Crystal	System	Functional	Remark	Nuclear quadrupole coupling constant C_Q of ⁶⁷Zn [MHz]
amorphous In-Zn oxide (In:Zn = 1:5)	Zn atom (bonded to 5 O at 2.02 to 2.27 Å), defect-free, quenched sample 5	r²SCAN with semicore states	such values missed their lab check; a learned potential made the glass	-14.9